1. a-HfO₂ with an OH site density of 6.7 sites/nm², reaction O-[C3H9Si]* + LaCp3 → O-La(C5H5)2* + [C3H9Si]C5H5 (LaCp3 = tris(cyclopentadienyl)lanthanum) at a full inhibitor layer of (dimethylamino)trimethylsilane (bound by SiMe3(NMe2) + H* → SiC3H9* + C2H7N; 2.5 per nm²), less one molecule per cell,, 1.19 nm² cell: r²SCAN+rVV10 (remark: a spectator ligand has slipped on or left its metal; one patch of a glass that a learned potential made) Bader charge of the reacting O atom at the transition state -1.39 e, Bader charge of the reacting Si atom at the transition state 2.85 e, Bader charge of the reacting La atom at the transition state 2.00 e, Bader charge of the reacting C atom at the transition state -0.47 e
2. bare TiN(100), reaction MoO2Cl2 → MoO2Cl* + Cl* at a full inhibitor layer of benzaldehyde (bound by benzaldehyde → benzaldehyde*; 2.2 per nm²), 1.78 nm² cell, gas at 10 Pa: transition-state theory on r²SCAN+rVV10 (remark: not checked against measurements; from a constrained structure, not a true saddle; the inhibitors move aside, over an unknown barrier; with estimated vibrations) log10 of the reaction probability per collision (400 °C) 0.0